Simulation summary

r2SCAN+D3(BJ) gives Br substituting for Se (next to 3 Hf) in Hf2ZrS4Se2 [P3m1] (1 in 8) (remark: doubtful) a total spin moment m_s of the cell of 0.215 μB and a maximum site-projected spin moment of 0.027 μB.
HSE06 hybrid DFT predicts that the Rh2ZnIn5(001) surface [P42/m, No. 84] (3.6 Å slab) has an electronic DOS in a window of about ±0.2 eV centered on the Fermi energy of 0.534 states/eV per atom.
r2SCAN meta-GGA gives the Rh2Pt(101) surface [I4/mmm, No. 139] (10.5 Å slab) a computed bandgap energy of 0.00 eV.
DFT (PBEsol) gives the Ag2CuAl4(010) surface [Imm2, No. 44] (7.7 Å slab) a computed bandgap energy of 0.00 eV.